First-principles data

Within r²SCAN+rVV10, a freestanding sheet of ZrSn2PtSe8 (No. 5) (2 layers) is found to have a directionally averaged hole effective mass (harmonic mean) of 0.632 m₀. Within GGA-PBEsol, MgY4Rh5 (No. 123) is found to have a density of electronic states g(E) within roughly 0.4 eV on either side of the Fermi level of 0.429 states/eV per atom. Within r²SCAN+SOC, a neutral Mo-on-W antisite in NbW2Mo5 (I4/mmm) (32-atom cell, from the pure elements) (remark: doubtful: it includes the strain energy of another functional's geometry) is found to have a formation energy of 0.02 eV. Within TASK, the (100) surface of Pd5Au2Te (I4/mmm) (10.2 Å film) is found to have a density of electronic states g(E) within roughly 0.2 eV on either side of the Fermi level of 0.637 states/eV per atom. Mg substituting for Pt in 1T-PtSe2 (P-3m1) (16.7% Mg) was studied in r²SCAN+D3(BJ), where its density of electronic states g(E) within roughly 0.4 eV on either side of the Fermi level equals 0.293 states/eV per atom. Within GGA-PBEsol, Pt8Si (I4/mmm) is found to have a ΔHf of -0.17 eV/atom. A neutral Cu vacancy (site 3 of 3) in CaCu12 (C2/m) (26-atom cell) was studied in GGA-PBEsol, where its density of electronic states g(E) within roughly 0.4 eV on either side of the Fermi level equals 0.326 states/eV per atom. Within r²SCAN, Zn4Sn3SiP8 (C2) is found to have a theoretical bandgap energy of 1.46 eV. V2FePt6 (No. 189) was studied in mBEEF (remark: not the ground state; doubtful), where its total magnetic moment per atom equals 0.27 μB per atom. Within DSH, a neutral Ga-on-In antisite defect (site 2 of 4) in In4Ga2P5As (No. 6) (24-atom cell) is found to have a theoretical widest gap in the density of states around EF of 1.379 eV and a theoretical E_LUMO − E_HOMO of 1.379 eV. RuB (No. 109) was studied in optPBE-vdW, where its density of electronic states g(E) within roughly 0.2 eV on either side of the Fermi level equals 0.654 states/eV per atom and its ⟨vF⟩ equals 3.084 10⁵ m/s. Within r²SCAN, the (100) surface of Y3Sn7 (Cmmm) (4.4 Å film) is found to have a workfunction of 3.88 eV. Within GGA-PBEsol, Ta8Nb5 (No. 2) is found to have a density of electronic states g(E) within roughly 0.4 eV on either side of the Fermi level of 1.308 states/eV per atom. A neutral C-on-S antisite defect in Y4CNS2 (No. 164) (32-atom cell) was studied in r²SCAN, where its average outward displacement of the defect's nearest neighbors equals -0.180 Å and its displacement d_max of the most displaced host atom equals 0.225 Å. Within HISS, a SnZrBr6(11-20) slab (No. 148) (10.2 Å film) (remark: doubtful: it includes the strain energy of another functional's geometry) is found to have a specific surface energy of 0.12 J/m². Zr5Te3S (No. 8) was studied in r²SCAN, where its density equals 6.670 g cm⁻³, its average distance from each atom to its closest neighbor equals 2.789 Å, its a equals 15.10 Å, its unit cell dimension b equals 3.788 Å, its cell length c equals 10.44 Å and its lattice parameter β (conventional cell) equals 133.4 degrees. Within HSE12, the (11-20) surface of KAcSeTe (R3m) (7.0 Å film) is found to have an E_vac − E_VBM of 4.66 eV. Within vdW-DF-cx, a double perovskite Ca2NiWO6(010) slab (11.0 Å film) is found to have a total magnetic moment per atom of 0.20 μB per atom. The (100) surface of TiCo5 (Cmmm) (3.5 Å film) was studied in optB88-vdW (remark: doubtful), where its workfunction equals 3.96 eV. Mo3ReS7Te (No. 6) was studied in r²SCAN+rVV10, where its density of electronic states g(E) within roughly 0.4 eV on either side of the Fermi level equals 0.243 states/eV per atom, its spin polarisation in the vicinity of the Fermi level equals 11.07 % and its largest atomic spin magnetic moment equals 0.301 μB. Within HSE06, Na substituting for Sc in ScTe (No. 194) (1 in 16) is found to have a density of electronic states g(E) within roughly 0.4 eV on either side of the Fermi level of 0.431 states/eV per atom. Within vdW-DF2, a neutral vacancy on the Pd sublattice (next to 2 Co, 8 Fe and 3 Pd) in Fe4CoPdNi2 (No. 6) (48-atom cell) is found to have a density of electronic states g(E) within roughly 0.4 eV on either side of the Fermi level of 0.956 states/eV per atom, a spin polarisation in the vicinity of the Fermi level of -47.66 %, a total spin magnetic moment of the cell of 81.69 μB and a largest atomic spin magnetic moment of 2.695 μB. A neutral In vacancy (site 2 of 3) in Ca2AgIn8 (P4/mmm) (33-atom cell) was studied in r²SCAN, where its average outward displacement of the defect's nearest neighbors equals -0.062 Å and its displacement d_max of the most displaced host atom equals 0.180 Å. Ba2SrFeSn2O9 (P3m1) was studied in r²SCAN, where its density of electronic states g(E) within roughly 0.4 eV on either side of the Fermi level equals 0.096 states/eV per atom, its spin polarisation in the vicinity of the Fermi level equals 96.07 % and its largest atomic spin magnetic moment equals 3.444 μB. A neutral interstitial Li atom in Mg2Ge3O8 (No. 186) (26-atom cell, from the pure elements) was studied in r²SCAN, where its formation energy equals -0.16 eV. Within HSE06, CsGaSe2 (No. 15) is found to have a theoretical widest gap in the density of states around EF of 3.467 eV and a theoretical E_LUMO − E_HOMO of 3.467 eV. Within r²SCAN-L, Mg3Au12In (P4/mmm) is found to have a density of electronic states g(E) within roughly 0.4 eV on either side of the Fermi level of 0.316 states/eV per atom. an YMn2Si2(100) slab (No. 139) (7.7 Å film) was studied in optB86b-vdW, where its total magnetic moment per atom equals 0.76 μB per atom. Sr2Ca2Bi2S (No. 69) was studied in GGA-PBEsol, where its directionally averaged hole effective mass (harmonic mean) equals 0.193 m₀. Within r²SCAN, the (10-10) surface of URuGa (P-62m) (11.6 Å film) is found to have a theoretical bandgap energy of 0.00 eV. In the lab, bulk URuGa (ZrNiAl type, P-62m) shows a band gap of 0 eV (a metal, no gap). The (001) surface of ScAgTe2 (P-421m) (4.6 Å film) was studied in GGA-PBEsol, where its EA equals 4.01 eV. a CuBiO3(001) slab (No. 14) (8.4 Å film) was studied in r²SCAN+D3(BJ)-ATM, where its EA equals 4.86 eV.